Computed values

When [WO3(C3H4O3)]2- (solvent: water) (trigonal bipyramidal, singlet, ligand bound by 1 alcohol O and 1 carboxyl O; ligand, in any protonation state: L-lactate) is calculated with B3LYP-D4/C-PCM with 12 explicit outer waters, the average of the W–O(alcohol) bond lengths is 1.980 angstrom, the mean W–O_carboxyl distance is 2.250 angstrom, the mean distance from tungsten to its oxo oxygen atoms is 1.774 angstrom, the number of solute–outer water hydrogen bonds with the solute as donor is 0.00 and the number of H-bonds accepted from outer-shell waters is 9.